First-principles data

Q: What does HSE give for tetragonal Bi3O3SF (P4/nmm)?
A: The calculated direct band gap is 2.40 eV.

Q: What does r²SCAN give for LaBO3 (R3m)?
A: The formation energy per atom is -3.26 eV/atom.

Q: What does r²SCAN give for monoclinic YRuO4 (P2/c)?
A: The magnetic moment per atom is 0.00 μB per atom.

Q: What does r²SCAN give for stannite Cu2MnSnS4?
A: The formation energy per atom is -0.60 eV/atom.

Task: estimate the r²SCAN result for hexagonal V6Ge2C (P-62m).
Answer: formation energy per atom -0.43 eV/atom

Task: estimate the GGA-PBE result for orthorhombic Ba2BiInS5 (Cmc21).
Answer: magnetic moment per atom 0.00 μB per atom

Q: What does HSE give for ScAlO3 (R3c)?
A: The calculated direct band gap is 6.80 eV.

Q: What does r²SCAN give for Rb2AgNbS4 (Fddd)?
A: The formation energy per atom is -1.18 eV/atom.

Q: What does r²SCAN+U give for monoclinic Fr2CoO3 (C2/m)?
A: The mass density is 6.56 g/cm³ and the energy relative to competing phases is 12 meV atom⁻¹.

Task: estimate the r²SCAN result for spinel CaY2S4.
Answer: volume 27.1 Å³/atom

Q: What does rev-vdW-DF2 give for orthorhombic CN2S2Cl2 (Pbca)?
A: The mass density is 2.18 g/cm³.

Task: estimate the r²SCAN+U result for CoOF (Pnma) (no spin).
Answer: incompressibility 136 GPa